crystal  case  theory  remark  result
gaseous BeO  name: beryllium monoxide  binary-encounter-Bethe (BEB) theory on Hartree-Fock orbitals with an ωB97M-V threshold  not checked against measurements  total electron impact ionisation cross-section at 10 eV 0.00681 Å²; total electron impact ionisation cross-section at 12 eV 0.423 Å²; total electron impact ionisation cross-section at 15 eV 1.14 Å²; total electron impact ionisation cross-section at 20 eV 2.13 Å²; total electron impact ionisation cross-section at 30 eV 3.28 Å²; total electron impact ionisation cross-section at 50 eV 4.16 Å²
In-for-Ru substitution in amorphous Ru50Ta50  averaged over sites  r2SCAN  not checked against measurements; a learned potential made the glass; only 2 sites gave a value  substitution energy with bulk In and bulk Ru as reference states 0.94 eV
β-phase Si3N4 (0001) surface functionalized with NH2 at 6.0 groups/nm² and NH at 6.0 groups/nm²  etch step (*N)2(*NH)Si(OH) + H2O(g) → (*N)2Si(OH)2···*NH2 (H2O adding across the Si-N back bond (to *NH), with a neighbouring group of the surface as the proton's relay), in-plane cell area of 1.50 nm²  r²SCAN+rVV10  -  change in outward dipole moment per cell from the initial surface to the adsorbed products 0.05 e Å
bare (110)-oriented tungsten surface  C atom (in CO; bonded to O, and to 4 W of the surface) of reacted tricarbonyl(1,3-cyclohexadiene)ruthenium (split into C8H8O2Ru (on W) and CO (on W)), adsorbed at a surface density of 0.88 × 10¹⁴ per cm²  r²SCAN on r²SCAN+rVV10 geometries  other products may be lower  net Bader charge of the carbon atom in the ground state 0.07 e; Bader atomic charge q(C) in the core-hole final state, hole charge counted -0.53 e; extra electrons in the adsorbate's Bader volumes with the core hole relative to the ground state (overestimate of charge transfer) 1.09
V_O–H complex near the a-HfO2/a-In2O3 interface  6.5 Å into the a-In2O3 from interface 1  HSE06  one site in one model; the passivant doesn't stay bonded at the defect; its depth differs with its charge  net spin magnetic moment in charge state +3 0.00 Bohr magnetons; shortest interatomic distance from the H atom to a bonded neighbour, O, charge state +3 0.983 Å; intrinsic atomic orbital (IAO) partial charge of H in charge state +3 0.38 e
amorphous ternary oxide containing gallium and zinc in a mole ratio of 2 to 1  O atom (neighbours Ga at 1.85 Å (which has 4 O), Ga at 1.85 Å (4 O), Ga at 1.95 Å (4 O); 2.75 Å from the defect) at an O vacancy (charge +1; the missing O was bonded to 3 Ga; nearest metals Ga at 1.8 Å, Ga at 1.9 Å, Ga at 2.7 Å, Ga at 3.4 Å and Zn at 3.4 Å)  LAK on r²SCAN geometries  not checked against measurements; a learned potential made the glass; this form is never the stable one in HSE06  isotropic hyperfine interaction constant of the ¹⁷O nucleus -76.1 MHz; smallest-magnitude principal component of the oxygen-17 hyperfine interaction -67.8 MHz; principal value of A(¹⁷O) with the second-largest magnitude -68.2 MHz; ¹⁷O HFC tensor principal value of greatest magnitude -92.3 MHz
3C-carborundum  boron substitutional on carbon (BC), 3C polytype, charge 0, spin 1/2, about C1 symmetry, nucleus: C with 4 Si at 1.88 to 1.90 Å, 3.14 Å from the atom with the most spin  DD-PBE0 on HSE06 geometries  -  isotropic HFCC for ¹³C 8.72 MHz; dipolar part of the ¹³C hyperfine interaction, (A∥ − A_iso)/2 5.63 MHz; spin-up minus spin-down electron count in the atom's Voronoi cell 0.050 electrons
1-methoxy-2-methyl-2-propanol adsorbed on bare Cu(111)  molecular adsorption, coverage 1.14 nm⁻²  rev-vdW-DF2  the same calculation in r2SCAN+rVV10 missed its lab check  adsorption energy, negative when adsorption is favourable -0.69 eV
interstitial boron just below the rhodium (111) surface  B coverage of 1.8 atoms/nm², most favorable site at most 2.15 Å beneath the surface  rev-vdW-DF2  -  vibrational wavenumber of B in the frozen host (lowest of its three modes) 561 cm⁻¹; median of the three boron vibration frequencies in the rigid-lattice approximation 561 cm⁻¹; largest of the three boron vibration frequencies in the rigid-lattice approximation 604 cm⁻¹
unsupported ultrathin film of rutile-phase TiO2 (P42/mnm) consisting of 4 cation planes parallel to (110)  2×1 cell, with 2 × (O replaced by 2 F) on each face per 38 Å² cell  one-shot HSE06 on r²SCAN+rVV10 orbitals and geometries  this method missed its lab check; the k-mesh can miss a band edge  bulk-referenced ionization potential (average of the two surfaces) 9.51 eV
an isolated pair of neutral Be and W atoms  lowest electronic state found, spin-unrestricted  scalar-relativistic r²SCAN  -  N↑ − N↓ at 0.7 Å separation 2; N↑ − N↓ at 0.8 Å separation 2; N↑ − N↓ at 0.9 Å separation 2; N↑ − N↓ at 1 Å separation 2; N↑ − N↓ at 1.1 Å separation 2; N↑ − N↓ at 1.2 Å separation 2
model 2 of an amorphous SiO2 film on amorphous InGaZnO4  model's 8 In atoms bonded to six O in the amorphous InGaZnO4 in a stack  PBEsol on HSE06 geometries  atoms' shifts narrowly missed their lab check; one small model of the interface  average initial-state indium 3d core-level binding energy shift with respect to the mean line position within the amorphous InGaZnO4 -0.10 eV; initial-state In 3d XPS shift (minimum, referenced to the average peak position inside the amorphous InGaZnO4 film) -0.42 eV; highest initial-state In 3d binding energy shift with respect to the average inside the a-InGaZnO4 0.38 eV